Ge$_{4}$O$_{2}$SeTe (Pm) / MS2 (remark: doubtful: it includes the strain energy of another functional's geometry) / heat of formation -0.5 eV per atom
TiWCN (P3m1), (11$\bar{2}$0)-oriented surface, film 7.2 angstroms in thickness / DFT-PBEsol / E$_{vac}$ − E$_{F}$ 4.2 eV